Crystal  Space group  Case  Functional  Remark  Substitution energy E_sub [eV]
PdSbSr  No. 109  Na incorporated on the Sr sublattice (Na(Sr)), substituted fraction x = 1/10  r2SCAN+D3(BJ)  -  2.05
HfNiP  Pnma  Y substituting for Hf, 1 in 8  HSE06 hybrid DFT  -  0.09
Bi₂O₆W  No. 41  Ti incorporated on the W sublattice (Ti(W)), substituted fraction x = 1/4  mBEEF  doubtful: it includes the strain energy of another functional's geometry  0.74
ordered Mg₀.₅Zn₀.₅S  No. 33  Se incorporated on the S sublattice (Se(S)) (site 2 of 2), substituted fraction x = 1/16  DFT (PBEsol)  -  0.41
CsCl-type AlFe  -  Mo incorporated on the Fe sublattice (Mo(Fe)), substituted fraction x = 1/16  DFT (PBEsol)  -  1.45
As₅Ga₄In₂P  No. 156  Ge incorporated on the In sublattice (Ge(In)) (next to 1 As and 3 P), substituted fraction x = 1/8  PBEsol+D3  doubtful: it includes the strain energy of another functional's geometry  0.84
TiNb2C2  C2/c  P substituting for C, 1 in 12  GAM  doubtful: it includes the strain energy of another functional's geometry  0.69
Mg₂Pd₃Sn₂  No. 160  Li incorporated on the Pd sublattice (Li(Pd)) (site 2 of 3), substituted fraction x = 1/12  MACE-MPA-0 (machine-learned potential)  -  0.78
LaY2In9  P4/mmm  Ta substituting for Y, 1 in 4  DFT (PBEsol)  doubtful  3.23
Al₅CoTa  No. 123  Pd incorporated on the Co sublattice (Pd(Co)), substituted fraction x = 1/4  HSE06 hybrid DFT  -  -0.74
AuGa₃Ti₄  No. 123  Sn incorporated on the Ga sublattice (Sn(Ga)) (site 2 of 2), substituted fraction x = 1/12  PET-OMat-S (machine-learned potential)  -  0.60
hcp Co  No. 194  substitutional Zr impurity (Zr(Co)), substituted fraction x = 1/36  r2SCAN+rVV10  doubtful: it includes the strain energy of another functional's geometry  0.71
cubic perovskite KO₃Ta  -  Cd incorporated on the K sublattice (Cd(K)), substituted fraction x = 1/8  r2SCAN meta-GGA  doubtful  3.65
Co₃FeGa₄  No. 123  Hg incorporated on the Ga sublattice (Hg(Ga)) (next to 4 Co and 4 Fe), substituted fraction x = 1/16  PET-OMat-S (machine-learned potential)  -  1.97
Rh2Al5  P63/mmc  Mg substituting for Rh (12-fold site), 1 in 8  r2SCAN meta-GGA  -  4.11
Au₅Pd₂Zn  No. 55  Pt incorporated on the Au sublattice (Pt(Au)) (site 3 of 3), substituted fraction x = 1/20  MACE-MPA-0 (machine-learned potential)  -  0.11